DFT results

With DFT-r2SCAN, we obtain for Hf2MnAl3 (space group R-3m) a total magnetic moment per atom of 0.00 μ_B/atom. With r2SCAN+U, we obtain for PbFe3(PO4)(SO4)(OH)6 (space group R3m) a total magnetic moment per atom of 0.00 μ_B/atom. Calculations on the (100) surface of BaTe3 (space group P-421m) with DFT-r2SCAN yield a semilocal EA of 4.33 eV and an ionization energy (IE) calculated with a semilocal XC functional of 5.46 eV. With a search for surface states (r2SCAN), we obtain for BaHf4N6 (space group Cmcm) a theoretical intrusion of empty surface bands into the bulk gap of 0.00 eV, a theoretical band gap narrowing due to occupied surface states of 0.28 eV and a theoretical total extent of surface states into the band gap of 0.28 eV.